[r²SCAN] Ba₃Cu₃Si₂ [R3̄m, no. 166], neutral copper on the silicon site (CuSi), 32-atom supercell, referenced to the pure elements: formation energy = 1.84 eV
[MACE-MPA-0 (machine-learned potential)] Sc₅SbBi₄ [Immm, no. 71], neutral vacant bismuth site (VBi) (site 2 of 2), 30-atom supercell, referenced to the pure elements: formation energy = 2.45 eV
[HSE06] TiRu₄Al₃ [I4/mmm, no. 139], neutral vacant aluminum site (VAl) (site 2 of 2), 32-atom supercell, referenced to the pure elements (remark: doubtful: it includes the strain energy of another functional's geometry): formation energy = 5.29 eV
[r2SCAN+D4] In₃Ga₃As₂Sb₄ [Cm, no. 8], neutral vacant arsenic site (VAs) (next to 3 Ga and 1 In), 36-atom supercell, referenced to the pure elements (remark: doubtful: it includes the strain energy of another functional's geometry): formation energy = 2.81 eV